DFT results

crystal	symmetry	system	method	remark	As 3d BE shift vs. pristine crystal [eV]	initial-state component of the arsenic 3d XPS chemical shift, referenced to the defect-free host [eV]	screening contribution to the As 3d binding-energy shift with respect to the pristine crystal [eV]
zinc-blende GaAs	F-43m	As on Ga's site next to Mg on Ga's site, charge -1, atom: As with 3 Ga at 2.41 to 2.42 Å and 1 Mg at 2.53 Å, 2.5 Å from the defect	r2SCAN ΔSCF	such values missed their lab check; one k-point can split like atoms by about 0.3 eV	-0.63	-0.72	0.09